1. orthorhombic ordered Na2AgBr2.5Cl0.5 [Cmmm]: PET-OMat-S+D3(BJ) (machine-learned potential) bulk modulus 29 GPa